| formula | system | functional | remark | result |
|---|---|---|---|---|
| α-cristobalite SiO2(101) with 4.9 single silanols per nm² | O atom (in C5H5O3Ru; bonded to 2 O) of the adsorbed product of the step O-Ru(C5H5)* + O3 → O-Ru(C5H5O3)* (earlier: RuCp2 binds at O-H and loses Cp as CpH), coverage 0.61 per nm² | r2SCAN on r2SCAN+rVV10 geometries | the product may have lower forms; less sure, as electrons probably drifted into a level that the hole pulls down | net Bader charge of the core-ionized oxygen atom, core-hole charge included 0.03 e; Bader electron gain ΔN of the adsorbate in response to core ionization (overestimates the transferred charge) 0.14 |
| OH-terminated m-HfO2(-111) (terminal OH: 2.3 nm⁻², bridging OH: 2.3 nm⁻²) | surface O atom (bonded to H and Hf, and to Al of the adsorbate; 0.4 Å above the adsorbate-free surface's top heavy atom) beside intact adsorbed AlHMe2, surface coverage 0.76 nm⁻² | r2SCAN on r2SCAN+rVV10 geometries | a bond of the surface opens | ground-state Bader charge of O -1.40 e; net Bader charge of the core-ionized oxygen atom, core-hole charge included -0.93 e |
| bare monoclinic-phase ZrO2 (001) substrate | O atom (in C5H7O2; bonded to C, and to 2 Zr of the surface) of reacted acetylacetone (enol) (split into C5H7O2 (on Zr) and H (on O)), surface coverage 0.93 nm⁻² | r2SCAN on r2SCAN+rVV10 geometries | the surface is metastable, as it has a lower form; other products may be lower | ground-state Bader charge of O -1.26 e; net Bader charge of the core-ionized oxygen atom, core-hole charge included -0.77 e; Bader electron gain ΔN of the adsorbate in response to core ionization (overestimates the transferred charge) 0.19 |
| bixbyite (Ia-3) Y2O3 with a hydroxylated (111) face carrying bridging OH at an areal density of 3.1 nm⁻² | surface O atom (bonded to 3 Y, and to Mo of the adsorbate; 0.8 Å below the adsorbate-free surface's top heavy atom) beside reacted MoO2Cl2 (split into ClMoO2 (on O and Y) and Cl (on Y)), surface coverage 0.52 nm⁻² | r2SCAN on r2SCAN+rVV10 geometries | other products may be lower | ground-state Bader charge of O -1.27 e; net Bader charge of the core-ionized oxygen atom, core-hole charge included -0.80 e |
| B4 zinc monoxide | defect pair of an Al substitutional on Zn and a Cu substitutional on Zn (Al_Zn–Cu_Zn), charge 0, atom: O with 1 Al at 1.75 Å and 2 Zn at 1.96 to 1.97 Å, 1.7 Å from the defect | r²SCAN | - | ground-state Bader charge of O -1.45 e; O Bader charge variation ΔQ with respect to the perfect lattice -0.18 e |
| unfunctionalized (0001) face of hexagonal La2O3 | surface O atom (bonded to 3 La, and to Si of the adsorbate; 0.6 Å above the adsorbate-free surface's top heavy atom) beside intact adsorbed SiMe2(NMe2)2, surface coverage 0.83 nm⁻² | r2SCAN on r2SCAN+rVV10 geometries | - | ground-state Bader charge of O -1.53 e |